Calculated properties

The band of the Ge-H stretch of GeH bonded to three Ge (2 modes per cell) at the reacting site before the step GeH3* → GeH* + H2(g) (at two bonded surface atoms (Ge-GeH3 and Ge-H)) on otherwise H-covered Ge(110) (1.4 nm² cell) was studied in PBEsol (remark: not checked against measurements), where its infrared intensity (per cell, field normal to the surface) equals 19 km/mol.
Within PBEsol, the band of the Si-O stretch of OH bonded to Si (mixed with the bend of OH bonded to Si; the lower in wavenumber of 2 such; one mode per cell) at the reacting site after the step H2O(g) → OH* + H* (at the two atoms of one dimer (bare Si and bare Si)) on Si(001)-2×1 surface without adsorbates (slab model with a cell area of 2.4 nm²) (remark: not checked against measurements; the product may have lower forms) is found to have an infrared intensity (per cell, field normal to the surface) of 82 km/mol.